Calculated properties

Cs$_{2}$In$_{3}$ (I4/mmm); r²SCAN; B/G 1.46; longitudinal sound velocity 2.59 km/s; transverse sound velocity 1.55 km/s; average sound speed v$_{avg}$ 1.72 km/s; θ$_{Debye}$ 148 K; minimum phonon thermal conductivity 0.27 W/mK
CoC4N6 (Pnnm); r²SCAN; B/G 1.60; longitudinal sound velocity 4.14 km/s; transverse sound velocity 2.42 km/s; average sound speed v$_{avg}$ 2.68 km/s; θ$_{Debye}$ 329 K; minimum phonon thermal conductivity 0.85 W/mK
MgPd3Au2 (P-62m); r²SCAN (remark: metallic, and in good metals electrons carry most of the heat); B/G 3.37; longitudinal sound velocity 4.01 km/s; transverse sound velocity 1.85 km/s; average sound speed v$_{avg}$ 2.08 km/s; θ$_{Debye}$ 246 K; minimum phonon thermal conductivity 0.68 W/mK
Fe$_{3}$Pd (Fm$\bar{3}$m); r²SCAN (remark: metallic, and in good metals electrons carry most of the heat); B/G 2.65; longitudinal sound velocity 5.52 km/s; transverse sound velocity 2.77 km/s; average sound speed v$_{avg}$ 3.10 km/s; θ$_{Debye}$ 394 K; minimum phonon thermal conductivity 1.1 W/mK
CrN (F-43m); r²SCAN (remark: metallic, and in good metals electrons carry most of the heat); B/G 2.30; longitudinal sound velocity 8.22 km/s; transverse sound velocity 4.32 km/s; average sound speed v$_{avg}$ 4.83 km/s; θ$_{Debye}$ 655 K; minimum phonon thermal conductivity 1.9 W/mK
Sc2Mn3Fe (Cmcm); r²SCAN (remark: metallic, and in good metals electrons carry most of the heat); B/G 1.28; longitudinal sound velocity 5.39 km/s; transverse sound velocity 3.34 km/s; average sound speed v$_{avg}$ 3.68 km/s; θ$_{Debye}$ 435 K; minimum phonon thermal conductivity 1.1 W/mK
TiTa$_{2}$Pt (P4$_{2}$/mmc); r²SCAN (remark: metallic, and in good metals electrons carry most of the heat); B/G 1.88; longitudinal sound velocity 5.02 km/s; transverse sound velocity 2.80 km/s; average sound speed v$_{avg}$ 3.12 km/s; θ$_{Debye}$ 363 K; minimum phonon thermal conductivity 0.90 W/mK
Sr$_{2}$SnSeS$_{3}$ (Ama2); r2SCAN+rVV10; B/G 2.12; longitudinal sound velocity 3.71 km/s; transverse sound velocity 2.00 km/s; average sound speed v$_{avg}$ 2.23 km/s; θ$_{Debye}$ 219 K; minimum phonon thermal conductivity 0.47 W/mK
Mg3V2O8 (R-3m); r²SCAN; B/G 1.77; longitudinal sound velocity 7.89 km/s; transverse sound velocity 4.48 km/s; average sound speed v$_{avg}$ 4.98 km/s; θ$_{Debye}$ 667 K; minimum phonon thermal conductivity 1.9 W/mK
Ag2ZnSiO4 (Pc); r²SCAN; B/G 6.16; longitudinal sound velocity 4.80 km/s; transverse sound velocity 1.76 km/s; average sound speed v$_{avg}$ 1.99 km/s; θ$_{Debye}$ 253 K; minimum phonon thermal conductivity 0.84 W/mK
Sr$_{2}$Ta$_{2}$O$_{7}$ (Cmcm); r²SCAN; B/G 1.83; longitudinal sound velocity 5.89 km/s; transverse sound velocity 3.31 km/s; average sound speed v$_{avg}$ 3.68 km/s; θ$_{Debye}$ 455 K; minimum phonon thermal conductivity 1.2 W/mK
Mg$_{3}$InGa$_{2}$ (P4/mmm); r²SCAN (remark: metallic, and in good metals electrons carry most of the heat); B/G 2.38; longitudinal sound velocity 4.19 km/s; transverse sound velocity 2.18 km/s; average sound speed v$_{avg}$ 2.44 km/s; θ$_{Debye}$ 267 K; minimum phonon thermal conductivity 0.65 W/mK